wurtzite-derived BeN2Si / r2SCAN meta-GGA / density 3.24 g/cm³ / crystal binding energy relative to isolated atoms 5.91 eV atom⁻¹; vs lab value: density = 3.24 g/cm³ (298 K, X-ray)
B2Ru5 [P-6m2] / r2SCAN meta-GGA / density 10.81 g/cm³ / energy above the convex hull of competing phases 39 meV/atom / crystal binding energy relative to isolated atoms 6.43 eV atom⁻¹ / density of states at the Fermi level 0.47 per eV per atom
GeIn2 [P-3] / r2SCAN meta-GGA / density 6.57 g/cm³ / crystal binding energy relative to isolated atoms 2.86 eV atom⁻¹ / density of states at the Fermi level 0.32 per eV per atom
IrTa [Cmcm] / r2SCAN meta-GGA / density 18.88 g/cm³ / crystal binding energy relative to isolated atoms 8.19 eV atom⁻¹ / density of states at the Fermi level 0.519 per eV per atom
MnN3Th [Pm-3m] / r2SCAN meta-GGA / density 9.83 g/cm³ / energy above the convex hull of competing phases 249 meV/atom / crystal binding energy relative to isolated atoms 5.63 eV atom⁻¹ / density of states at the Fermi level 0.69 per eV per atom
CrRhV4 [Cmmm] / r2SCAN meta-GGA / density 7.65 g/cm³ / energy above the convex hull of competing phases 28 meV/atom / crystal binding energy relative to isolated atoms 4.83 eV atom⁻¹ / density of states at the Fermi level 0.53 per eV per atom
BaInSi2Y3 [Pm] / r2SCAN meta-GGA / density 4.82 g/cm³ / energy above the convex hull of competing phases 32 meV/atom / crystal binding energy relative to isolated atoms 4.44 eV atom⁻¹ / density of states at the Fermi level 0.54 per eV per atom
Hf2Si [Pnma] / r2SCAN meta-GGA / density 11.24 g/cm³ / energy above the convex hull of competing phases 164 meV/atom / crystal binding energy relative to isolated atoms 6.42 eV atom⁻¹ / density of states at the Fermi level 0.75 per eV per atom; vs lab value: Hf2Si (I4/mcm): density = 11.685 g/cm³ (X-ray)
Mo4N3 [Imm2], without spin polarization / r2SCAN meta-GGA / density 9.31 g/cm³ / crystal binding energy relative to isolated atoms 5.73 eV atom⁻¹ / density of states at the Fermi level 0.41 per eV per atom
C2NbTa [R-3m] / r2SCAN meta-GGA / density 11.06 g/cm³ / energy above the convex hull of competing phases 18 meV/atom / crystal binding energy relative to isolated atoms 8.07 eV atom⁻¹ / density of states at the Fermi level 0.33 per eV per atom
CaGaH2Sc [I4mm] / r2SCAN meta-GGA / density 3.48 g/cm³ / energy above the convex hull of competing phases 46 meV/atom / crystal binding energy relative to isolated atoms 3.36 eV atom⁻¹ / density of states at the Fermi level 0.18 per eV per atom
MnSnO4 [I41md] / r2SCAN meta-GGA / density 6.17 g/cm³ / energy above the convex hull of competing phases 69 meV/atom / crystal binding energy relative to isolated atoms 4.85 eV atom⁻¹
VO [C2/m] / r2SCAN+U / density 5.56 g/cm³ / energy above the convex hull of competing phases 30 meV/atom; vs lab value: VO (Fm-3m): density = 5.6 g/cm³
CoCu2O5Sb [C2/c] / r2SCAN+U+rVV10 / density 5.88 g/cm³ / energy above the convex hull of competing phases 107 meV/atom
Ni2SiO5 [P-1] / r2SCAN+U / density 4.08 g/cm³ / energy above the convex hull of competing phases 23 meV/atom
Cr7Ge [P4/nmm], no spin / r2SCAN meta-GGA / density 7.82 g/cm³ / crystal binding energy relative to isolated atoms 3.30 eV atom⁻¹ / density of states at the Fermi level 0.715 per eV per atom